First-principles data

Calculations on Ga2BN2P (Imm2) (+2% uniaxial strain along [001]) with HSEsol yield a calculated direct band gap of 2.235 eV.
Calculations on Ba2GeI6 (R-3m) with optB88-vdW yield a calculated direct band gap of 1.741 eV.